First-principles data

Task: estimate the r2SCAN result for ZrTiN [I41md].
Answer: mean linear thermal expansion at 300 K in the full quasi-harmonic approximation by r2SCAN 5.4 10⁻⁶/K and share of the positive part of the expansion at 300 K that modes with a negative Grüneisen parameter cancel, by r2SCAN 1 %

Q: What does HSE06 with independent particles, at long wavelengths give for Sc2WO6 [P42/mnm] (wavelength: 589)?
A: The long-wave refractive index by independent particles on HSE06's bands is 2.13 and the long-wave birefringence by independent particles on HSE06's bands is 0.082.

Q: What does Boltzmann equation in r2SCAN+U give for Ni4TiGeO8 [F-43m] (remark: without scattering by spins)?
A: The ratio of the best direction's lattice thermal conductivity to the worst's at 300 K by the Boltzmann equation in r2SCAN+U is 1.00, the lattice thermal conductivity in its worst direction at 300 K by the Boltzmann equation in r2SCAN+U is 26.38 W/(m K) and the mean lattice thermal conductivity in r2SCAN+U at 300 K is 26.38 W/(m K).

Q: What does r2SCAN+rVV10 give for Sr3Hf2O7 [Ccce]?
A: The formation energy is -3.59 eV per atom.